Computed values

the reaction CCHCHCHC* → CHCHCHC* + C* on Ru(0001) precovered with 3.9 N per nm², 1.02 nm² cell / harmonic transition-state theory on r2SCAN+rVV10//rev-vdW-DF2 (remark: the same calculation in rev-vdW-DF2 missed its lab check on clean surfaces' barriers; the layer rearranges into a higher form than its reference, and a lower one may exist; the search may have missed a lower arrangement of the layer) / log10 of the rate constant of the forward reaction in s⁻¹ at 200 °C -6.8 / log10 of the rate constant of the forward reaction in s⁻¹ at 300 °C -3.4 / log10 of the rate constant of the forward reaction in s⁻¹ at 400 °C -0.9 / log10 of the reverse rate constant in s⁻¹ at 300 °C, per site at unit coverages 5.3
the reaction CHCHCHCCCHO* → CHCCCHO* + C2H2* on Mo(110) / harmonic transition-state theory on RPBE//rev-vdW-DF2 / log10 of the rate constant of the forward reaction in s⁻¹ at 200 °C 8.4 / log10 of the rate constant of the forward reaction in s⁻¹ at 300 °C 9.2 / log10 of the rate constant of the forward reaction in s⁻¹ at 400 °C 9.8 / log10 of the reverse rate constant in s⁻¹ at 300 °C, per site at unit coverages 0.0